First-principles data

When Ag2WS4 (I-42m, tetragonal) is calculated with r²SCAN+rVV10, the mean Bader charge on silver atoms is 0.43 e, the mean Bader charge on tungsten atoms is 1.73 e and the mean Bader charge on sulfur atoms is -0.65 e.